Calculated properties

Calculations on SrScZn4 [Pmmm] with r2SCAN meta-GGA yield a bulk modulus of 52 GPa.
Calculations on IrSnSe4 [C2/m] (+1.6% biaxial strain in the (100) plane, other dimensions held) with r2SCAN meta-GGA yield a density of states within about 0.2 eV of the Fermi level of 0.645 states/eV per atom.
Calculations on Ni₂Cu₂Al [#139] (+2% biaxial strain in the (001) plane) with PET-OMat-S (machine-learned potential) (remark: without LO-TO splitting) yield a top optical phonon of 317 cm⁻¹.
Calculations on Ba₃Ca₂As₄ [#12] with r2SCAN meta-GGA yield a mean distance from the Ca site to its 4 nearest neighbours of 2.900 Å.